r2SCAN predicts that Y₃PtAg₂In₃ (#189) has an In 5s orbital occupancy per atom of 1.2, a DOS-weighted average of E − EF over occupied In 5s states of -5.86 eV, an In 5p orbital occupancy per atom of 2.4 and a DOS-weighted average of E − EF over occupied In 5p states of -2.44 eV.